MoPt9Sn2 [P4/mmm]
functional: r²SCAN + SOC
MAE/V: -0.26 MJ/m³
magneto-crystalline anisotropy energy E$_{MCA}$: -0.31 meV per magnetic atom

tetragonal spinel MnV$_{2}$O$_{4}$ [No. 88]
functional: r²SCAN+U shifted to the HSE06 gap
threshold energy for direct absorption of 1 per micrometer: 2.86 eV
calculated absorption onset energy minus bandgap: 0.07 eV
threshold energy for direct absorption of 10 per micrometer: 2.92 eV
α$_{direct}$ at λ = 589 nm: 0.00 per μm
limiting efficiency of a 0.5-micrometre-thick solar cell based on the direct absorption spectrum: 6.1 %

V$_{2}$PtSi$_{2}$ [No. 127]
functional: DFT-r2SCAN
principal EFG component V$_{zz}$ at the Pt site: 0.86 ×10²¹ V/m²
quadrupole asymmetry parameter for platinum: 0.00

La$_{2}$IrPdCu [No. 129], 193Ir Mössbauer spectrum
functional: DFT-r2SCAN
Ir quadrupole splitting: 1.48 mm/s
principal EFG component V$_{zz}$ at the Ir site: 9.59 ×10²¹ V/m²
quadrupole asymmetry parameter for iridium: 0.00

TlLaGeSe$_{4}$ [No. 61], vanadium at the Ge position
functional: DD-RSH-CAM
trap level E$_{t}$ − E$_{v}$ (+/0): 0.14 eV
donor ionization energy (+/0): 2.07 eV
acceptor ionization energy (0/−): 0.50 eV
trap depth E$_{c}$ − E$_{t}$ (0/−): 1.71 eV

ordered CdTe$_{0.2}$S$_{0.8}$ [No. 160]
functional: r²SCAN+rVV10
Cd c-axis RMS displacement at 298 K: 0.147 Å
rms displacement of Cd perpendicular to c at 298 K: 0.149 Å
Te c-axis RMS displacement at 298 K: 0.140 Å
rms displacement of Te perpendicular to c at 298 K: 0.164 Å
S c-axis RMS displacement at 298 K: 0.130 Å
rms displacement of S perpendicular to c at 298 K: 0.125 Å

BaCa(CO3)2 [P21/m], interstitial O
functional: r²SCAN with HSE06 band edges
remark: further charges may be stable
trap level E$_{t}$ − E$_{v}$ (0/2−): 2.39 eV
trap depth E$_{c}$ − E$_{t}$ (0/2−): 4.34 eV

wurtzstannite Cu$_{2}$ZnSnS$_{4}$
functional: GW (G0W0@r²SCAN)
calculated bandgap energy: 1.12 eV

V$_{2}$O$_{5}$ [No. 12], Si at the vanadium position, equilibrated with the crystal's decomposition phases
functional: r²SCAN+rVV10 with HSE06 band edges
formation energy at the VBM for charge state +2: 0.08 eV
formation energy at the VBM for charge state 0: 2.84 eV
formation energy at the VBM for charge state -1: 4.66 eV

ordered CoSb$_{0.5}$As$_{0.5}$ [No. 59]
functional: r²SCAN + SOC
MAE/V: 0.30 MJ/m³
magneto-crystalline anisotropy energy E$_{MCA}$: 0.056 meV per magnetic atom

CaLaIrO6 [P-31c]
functional: DFT-r2SCAN
principal EFG component V$_{zz}$ at the Ir site: 10.7 ×10²¹ V/m²
quadrupole asymmetry parameter for iridium: 0.00
absolute value of the nuclear quadrupole coupling constant of iridium: 212 MHz
position of the highest-frequency peak in the iridium NQR spectrum: 106 MHz

Ba$_{4}$PtTi$_{2}$O$_{10}$ [No. 64], Nb at the Ti position
functional: r²SCAN with HSE06 band edges
trap level E$_{t}$ − E$_{v}$ (+/−): 2.48 eV
trap depth E$_{c}$ − E$_{t}$ (+/−): 1.23 eV

bartelkeite (PbFeGe$_{3}$O$_{7}$(OH)$_{2}$·H$_{2}$O), T = 300 K
functional: r²SCAN+U
heat-capacity-weighted anharmonic linewidth (% of frequency): 2.8

Li$_{2}$Pt$_{3}$B [No. 212]
functional: PBE0
heat of formation: -0.65 eV per atom

IrCuSn$_{4}$ [No. 141], 193Ir Mössbauer spectrum
functional: DFT-r2SCAN
Ir quadrupole splitting: -0.21 mm/s
principal EFG component V$_{zz}$ at the Ir site: -1.35 ×10²¹ V/m²
quadrupole asymmetry parameter for iridium: 0.00

AgCuIn$_{2}$Se$_{4}$ [No. 121]
functional: HSE06 + SOC
undoped conductivity σ along lattice vector a divided by scattering time τ at 300 K: 1.4e-05 ×10¹⁸ per Ω m s
c-axis electrical conductivity per relaxation time σ/τ of the undoped material at 300 K: 1.3e-05 ×10¹⁸ per Ω m s